{"formula": "Y2Al", "sg": "Pnma, No. 62", "case": "r2SCAN structure, axes b < a < c", "xc": "DFT-HSE06", "mean Fermi velocity vF [×10⁵ m/s]": 3.34}